Computed values

formula & symmetry & method & result \\
\hline
Fe4RuIr5 & P4/mmm & r²SCAN & size of the spin moment per iron atom with spin-orbit interaction included 3.11 μ_B \\
C10H16N4O5 & C2/c & r2SCAN+rVV10 shifted to the HSE06 gap & refractive index for 589 nm light polarised at an angle of 31° to the a-axis 1.54; refractive index n along [010] at λ = 589 nm 1.65; refractive index at 589 nm at 20° to the c axis 1.76 \\
Na2Cr2USe6 & C2/m & r²SCAN & closest Cr–Se contact distance 2.57 Å; closest U–Se contact distance 2.80 Å; closest Na–Se contact distance 2.93 Å \\
Co$_2$Ge$_2$Zr & I4/mmm, No. 139 & r²SCAN & cell volume per atom 14.6 Å³/atom \\